{"compound": "half-Heusler MnPtSn", "space_group": "F-43m", "method": "DFT (r2SCAN)", "magnetization M [μB/atom]": 1.31, "experiment": "saturation moment per atom = 1.17 μB (ground state)"}
{"compound": "Ruddlesden-Popper Sr3Fe2O6", "system": "(110) plane strained biaxially by +2.4%, remaining dimensions unchanged", "method": "DFT-PBE", "magnetization M [μB/atom]": 0.79}